Calculated properties

Formula; Symmetry; Method; Remark; Net moment [μB per atom]
In₂Ti₃Ca; P4/mmm, no. 123; r2SCAN; -; 0.00
Ga₄Zn₉Te₁₁; Pm, no. 6; r²SCAN+rVV10; -; 0.00
ThGd₂SrAs₄; P2/c, no. 13; r2SCAN; the magnetic order is undecided; 0.00
K8Bi3Ta5O24; Pm-3m; r2SCAN; -; 0.00
Al₂Cu₃; P-3m1, no. 164; r2SCAN; -; 0.00
NaBi3S4; Pm-3m; r²SCAN+rVV10; -; 0.00
ZnGaSbTe; Pmc21; r2SCAN; -; 0.00
Pd6Ag2P; Fm-3m; r2SCAN; -; 0.00
ZnTl₂SiSe₄; I-42m, no. 121; HSE06; -; 0.00
NbS3-I; P-1; HSE06+D3; -; 0.00
Mg₃K₂Te₄; P1, no. 1; r²SCAN+rVV10; -; 0.00
Nb6GaAl; Pm-3; r2SCAN; -; 0.00
WTeSe; R3m; r²SCAN+rVV10; -; 0.00
Zn2Pt3O8; P4332; r2SCAN; -; 0.00
CoLiAs; P4/nmm, no. 129; r2SCAN; -; 0.00
PtCs₂Se₁₆; P-4b2, no. 117; r²SCAN+rVV10; -; 0.00
Ti₄Cu₃Li₂Na₃O₁₂; C2/m, no. 12; r²SCAN+U; -; 0.00
Cd₂PCl; I-42d, no. 122; r2SCAN; -; 0.00
Rh₃Ta₃Sb₄; I-43d, no. 220; r2SCAN; -; 0.00
InCdMg₅NaO₈; P1, no. 1; r2SCAN; -; 0.00
V₄CaO₁₁; C2/m, no. 12; r2SCAN; -; 0.00
Nb₃FrO₈; P2₁/m, no. 11; HSE06; -; 0.00
GaFe₆Te₆; Fmmm, no. 69; r2SCAN; the magnetic order is undecided; 0.00
LiMgAl6; Fm-3m; PBEsol; -; 0.00
GaCa₄LiAs₄; Cm, no. 8; r2SCAN; -; 0.00
SnIn₃MgYN₆; P3, no. 143; r2SCAN; -; 0.00
YSr₄N₃; R-3m, no. 166; r2SCAN; -; 0.00
VWFeCoSi2; Pmc21; PBEsol; -; 0.00
Pt₂Si (diplatinum silicide); Fm-3m, no. 225; PBEsol; -; 0.00
Hf₅Si₃; I4/mcm, no. 140; PBEsol; -; 0.00
NiSrH₃; Cmcm, no. 63; r2SCAN; -; 0.00
Sr₄Sb₂Te; I-42d, no. 122; r²SCAN+rVV10; -; 0.00